compound, space group, system, method, remark, result
HfSnTe4, "Imma, orthorhombic", -, DFT-PBEsol, without LO-TO splitting, highest optical phonon frequency at Γ 167 1/cm
Ni3In2PBr, R3m, -, PET-OMat-S (machine-learned potential), -, Voigt–Reuss–Hill shear modulus 32.90 GPa; Young's modulus E in the Hill approximation 85.13 GPa; C11 110.8 GPa; C12 48.40 GPa; C13 45.54 GPa; C33 118.7 GPa
Li2AsBiO6, "R3, rhombohedral", -, DFT-PBEsol, -, E_f -1.44 eV/atom
InCuGa2O4, "P-6m2, hexagonal", -, DFT (r2SCAN), -, Voigt–Reuss–Hill shear modulus 73.50 GPa; Young's modulus E in the Hill approximation 191.7 GPa; C11 271.2 GPa; C12 93.88 GPa; C13 78.41 GPa; C33 449.7 GPa
Pb2GeSi, "C2/m, monoclinic", -, vdW-DF-cx, -, "near-Fermi-level density of states (DOS, window half-width ≈ 0.2 eV) 0.376 states/eV per atom"
BaSb2Te4, -, atomically thin sheet, GLLB-SC, -, calculated smallest valence-to-conduction band gap at the same k-point 1.880 eV
Zn3S2Se, "Cm, monoclinic", -2.4% axial strain in the [100] direction, DFT (r2SCAN), -, volume 20.4 Å3/atom
Bi2Sb2Se3Te3, R3m, -, PBE+D3(BJ), -, volume 29.8 Å3/atom